{"formula": "SrNiBi3", "sg": "Pmn21", "xc": "r²SCAN+rVV10", "average volume of strontium atoms by Bader partitioning [Å^3]": 20.5, "average volume of nickel atoms by Bader partitioning [Å^3]": 16.5, "average volume of bismuth atoms by Bader partitioning [Å^3]": 34.0}
{"formula": "Ca2NiCuGa", "sg": "Imm2", "xc": "r²SCAN", "average volume of calcium atoms by Bader partitioning [Å^3]": 14.8, "average volume of nickel atoms by Bader partitioning [Å^3]": 22.4, "average volume of copper atoms by Bader partitioning [Å^3]": 22.0, "average volume of gallium atoms by Bader partitioning [Å^3]": 25.4}
{"formula": "ZnCoP2O7", "sg": "P21/c", "xc": "r²SCAN+U", "average volume of zinc atoms by Bader partitioning [Å^3]": 9.8, "average volume of cobalt atoms by Bader partitioning [Å^3]": 9.7, "average volume of phosphorus atoms by Bader partitioning [Å^3]": 2.7, "average volume of oxygen atoms by Bader partitioning [Å^3]": 13.7}
{"formula": "Co2Ni3Pd", "sg": "R-3m", "xc": "r²SCAN", "average volume of cobalt atoms by Bader partitioning [Å^3]": 10.7, "average volume of nickel atoms by Bader partitioning [Å^3]": 10.9, "average volume of palladium atoms by Bader partitioning [Å^3]": 14.6}
{"formula": "PdAuSe4", "sg": "P2/m", "xc": "r²SCAN", "average volume of palladium atoms by Bader partitioning [Å^3]": 16.3, "average volume of gold atoms by Bader partitioning [Å^3]": 22.9, "average volume of selenium atoms by Bader partitioning [Å^3]": 24.2}
{"formula": "Li2CuSn2", "sg": "I41/amd", "xc": "r²SCAN", "average volume of lithium atoms by Bader partitioning [Å^3]": 3.7, "average volume of copper atoms by Bader partitioning [Å^3]": 20.5, "average volume of tin atoms by Bader partitioning [Å^3]": 33.1}
{"formula": "ScInCrF6", "sg": "C2", "xc": "r²SCAN+U", "average volume of scandium atoms by Bader partitioning [Å^3]": 8.3, "average volume of indium atoms by Bader partitioning [Å^3]": 31.4, "average volume of chromium atoms by Bader partitioning [Å^3]": 11.5, "average volume of fluorine atoms by Bader partitioning [Å^3]": 17.0}
{"formula": "NbRh5Si", "sg": "P4/mmm", "xc": "r²SCAN", "average volume of niobium atoms by Bader partitioning [Å^3]": 12.0, "average volume of rhodium atoms by Bader partitioning [Å^3]": 16.0, "average volume of silicon atoms by Bader partitioning [Å^3]": 9.3}
{"formula": "LaBiO2S", "sg": "P21/m", "xc": "r²SCAN", "average volume of lanthanum atoms by Bader partitioning [Å^3]": 19.6, "average volume of bismuth atoms by Bader partitioning [Å^3]": 21.4, "average volume of oxygen atoms by Bader partitioning [Å^3]": 13.8, "average volume of sulfur atoms by Bader partitioning [Å^3]": 33.2}
{"formula": "Ga2Al4O9", "sg": "P-3c1", "xc": "r²SCAN", "average volume of gallium atoms by Bader partitioning [Å^3]": 6.9, "average volume of aluminum atoms by Bader partitioning [Å^3]": 3.2, "average volume of oxygen atoms by Bader partitioning [Å^3]": 11.8}
{"formula": "Sr3Ag3Au", "sg": "C2/m", "xc": "r²SCAN", "average volume of strontium atoms by Bader partitioning [Å^3]": 22.1, "average volume of silver atoms by Bader partitioning [Å^3]": 34.9, "average volume of gold atoms by Bader partitioning [Å^3]": 32.0}
{"formula": "Ag2IF", "sg": "Cmce", "xc": "r²SCAN+rVV10", "average volume of silver atoms by Bader partitioning [Å^3]": 18.1, "average volume of iodine atoms by Bader partitioning [Å^3]": 33.0, "average volume of fluorine atoms by Bader partitioning [Å^3]": 13.9}